amorphous HfO2 with 6.7 OH per 100 Å² of surface, reaction O-[C3H9Si]* + InCp → O-In* + [C3H9Si]C5H5 (InCp = (cyclopentadienyl)indium) at a full inhibitor layer of (dimethylamino)trimethylsilane (bound by SiMe3(NMe2) + H* → SiC3H9* + C2H7N; 2.5 per nm²), less one molecule per cell,, 1.19 nm² surface unit cell by optB88-vdW//r²SCAN+rVV10 (remark: not checked against measurements; one patch of a glass that a learned potential made) => transition-state energy (relative to the separated reactants) 1.77 eV, activation barrier (from the adsorbed state) 2.63 eV, reaction energy (from the separated reactants to the adsorbed products) 0.75 eV, reaction energy (from the separated reactants to the separated products) 1.45 eV
bare tungsten(110), reaction [C4H9S]* + Ta(NMe2)5 → NMe2* + [C4H9S]Ta(NMe2)4 (Ta(NMe2)5 = pentakis(dimethylamido)tantalum) at a full inhibitor layer of butanethiol (bound by BuSH → C4H9S* + ½ H2; 6.1 per nm²), 1.48 nm² surface unit cell by r²SCAN+rVV10 (remark: not checked against measurements; a surface atom is drawn up, over an unknown barrier; an inhibitor lifts off the surface, over an unknown barrier; from a constrained structure, not a true saddle) => transition-state energy (relative to the separated reactants) 9.53 eV, activation barrier (from the adsorbed state) 10.08 eV
amorphous WO3 with 4.1 OH per nm² (a model of tungsten's native oxide), carrying the product of Mo(C6H6)2 → Mo(C6H6)* + C6H6, reaction Mo(C6H6)* + H2 → Mo(H2)* + C6H6, 1.46 nm² cell by optB88-vdW//r²SCAN+rVV10 (remark: not checked against measurements; a lower path may exist; one patch of a glass that a learned potential made; the precursor's own reaction is doubtful; the products lie above the transition state; the reference surface relaxed to a lower form) => transition-state energy (relative to the separated reactants) 0.43 eV
bare molybdenum(110), reaction [C5H4N]* + MoO2Cl2 → Cl* + [C5H4N]MoO2Cl* at a full inhibitor layer of pyridine (bound by pyridine → C5H4N* + ½ H2; 4.6 per nm²), 1.54 nm² surface unit cell by optB88-vdW//r²SCAN+rVV10 (remark: not checked against measurements; from a constrained structure, not a true saddle) => transition-state energy (relative to the separated reactants) 0.37 eV
amorphous SiO2 with 4.1 OH per nm², reaction O-H* + Co(iPr-amd)2 → O-Co(iPr-amd)* + HiPr-amd (Co(iPr-amd)2 = bis(N,N'-diisopropylacetamidinato)cobalt) at a full inhibitor layer of (dimethylamino)trimethylsilane (bound by SiMe3(NMe2) + H* → SiC3H9* + C2H7N; 2.8 per nm²), 1.45 nm² cell by optB88-vdW//r²SCAN+rVV10 (remark: not checked against measurements; a higher saddle may lie on the way; from a constrained structure, not a true saddle; one patch of a glass that a learned potential made; the slab has a lower form; the true top may be higher) => transition-state energy (relative to the separated reactants) 1.41 eV, activation barrier (from the adsorbed state) 2.58 eV, shift of the transition-state energy by the inhibitor (inhibited less uninhibited surface, each at its best site) 2.65 eV
TiN(100) (clean surface), reaction RuCpEt(CO)2 → Ru(C5H5)(CO)2* + Et* (RuCpEt(CO)2 = dicarbonyl(cyclopentadienyl)(ethyl)ruthenium) at a full inhibitor layer of butanethiol (bound by BuSH → C4H9S* + ½ H2; 5.6 per nm²), less one molecule per cell,, 1.78 nm² surface unit cell by rev-vdW-DF2//r²SCAN+rVV10 (remark: not checked against measurements; from a constrained structure, not a true saddle; the inhibitors move aside, over an unknown barrier; the reference layer relaxed to a lower form) => transition-state energy (relative to the separated reactants) 3.71 eV, shift of the transition-state energy by the inhibitor (inhibited less uninhibited surface, each at its best site) 3.77 eV
bare Ru(0001), reaction CoCp2 → C10H9Co* + H* (by C-H scission; CoCp2 = bis(cyclopentadienyl)cobalt) at a full inhibitor layer of butanethiol (bound by BuSH → C4H9S* + ½ H2; 5.7 per nm²), 1.57 nm² cell by rev-vdW-DF2//r²SCAN+rVV10 (remark: not checked against measurements; a structure isn't fully relaxed; from a constrained structure, not a true saddle; the inhibitors move aside, over an unknown barrier) => transition-state energy (relative to the separated reactants) 4.58 eV, activation barrier (from the adsorbed state) 5.12 eV, shift of the transition-state energy by the inhibitor (inhibited less uninhibited surface, each at its best site) 6.02 eV
wurtzite CoO(0001) with 5.7 bridging OH per nm² (a model of cobalt's native oxide), reaction MoO2Cl2 → MoO2Cl* + Cl* at a full inhibitor layer of aniline (bound by aniline + OH* → C6H6N* + H2O; 3.6 per nm²), less one molecule per cell,, 1.40 nm² cell by rev-vdW-DF2//r²SCAN+rVV10 (remark: not checked against measurements; from a constrained structure, not a true saddle; its electronic state is in doubt; the constraint may raise the top; this method nearly closes the oxide's gap) => transition-state energy (relative to the separated reactants) -1.78 eV, activation barrier (from the adsorbed state) 0.22 eV, shift of the transition-state energy by the inhibitor (inhibited less uninhibited surface, each at its best site) 0.29 eV
bare copper(111), reaction [C6H6N]* + TiBr4 → Br* + [C6H6N]TiBr3 at a full inhibitor layer of aniline (bound by aniline → C6H6N* + ½ H2; 5.4 per nm²), less one molecule per cell,, 1.48 nm² surface unit cell by rev-vdW-DF2//r²SCAN+rVV10 (remark: not checked against measurements; a lower path may exist; from a constrained structure, not a true saddle; the top may be a constrained point on the way into the layer) => transition-state energy (relative to the separated reactants) 1.19 eV, activation barrier (from the adsorbed state) 1.59 eV
hydroxylated wurtzite ZnO(0001), with 5.6 bridging OH per nm², reaction [C6H5N]H* + MoCl5 → [C6H5N]MoCl4* + HCl at a full inhibitor layer of aniline (bound by aniline + OH* → C6H6N* + H2O; 4.9 per nm²), 1.44 nm² cell by rev-vdW-DF2//r²SCAN+rVV10 (remark: not checked against measurements; from a constrained structure, not a true saddle; the polar slab has an unscreened field) => transition-state energy (relative to the separated reactants) 3.66 eV
pristine C54-TiSi2(001), reaction Hf(NMe2)4 → Hf(NMe2)3* + NMe2* (Hf(NMe2)4 = tetrakis(dimethylamido)hafnium) at a full inhibitor layer of ethanol (bound by EtOH → C2H5O* + H*; 5.1 per nm²), 1.57 nm² surface unit cell by optB88-vdW//r²SCAN+rVV10 (remark: not checked against measurements; from a constrained structure, not a true saddle; the inhibitors move aside, over an unknown barrier; the slab has a lower form) => transition-state energy (relative to the separated reactants) 1.94 eV, activation barrier (from the adsorbed state) 2.72 eV, shift of the transition-state energy by the inhibitor (inhibited less uninhibited surface, each at its best site) 4.65 eV
bare cobalt(0001), reaction Mo(PhEt)2 → Mo(PhEt)* + PhEt* (Mo(PhEt)2 = bis(ethylbenzene)molybdenum), 1.47 nm² surface unit cell by RPBE//r²SCAN+rVV10 (remark: r2SCAN+rVV10 missed its lab check on barriers; a structure isn't fully relaxed; from a constrained structure, not a true saddle) => transition-state energy (relative to the separated reactants) 1.22 eV